According to RPBE ΔSCF on r²SCAN+rVV10 geometries, a Mg atom (bonded to 4 N) of gaseous bis(N,N'-diisopropylacetamidinato)magnesium (Mg(iPr-amd)2) (isolated molecule) (remark: its lab check passed, but lacked some of these elements; its calibration, in a metal, may not carry over) has a core-level Mg 2p3/2 binding energy (from the vacuum level, calibrated to one measured line) of 54.77 eV.
According to transition-state theory on HSE06-D3(BJ)//r²SCAN+rVV10, bis(ethylcyclopentadienyl)ruthenium adsorbed on a full inhibitor layer of acetic acid (bound by AcOH + OH* → C2H3O2* + H2O; 3.4 per nm²) on a-SiO₂ slab with 4.1 surface OH per nm² (1.45 nm² supercell) (remark: not checked against measurements; one patch of a glass that a learned potential made; the slab has a lower form; with estimated vibrations) has a Arrhenius activation energy of molecular desorption (250 °C) of 0.74 eV, a log10 of the rate constant of molecular desorption in s⁻¹ (150 °C) of 9.4, a log10 of the rate constant of molecular desorption in s⁻¹ (250 °C) of 11.1 and a log10 of the rate constant of molecular desorption in s⁻¹ (350 °C) of 12.2.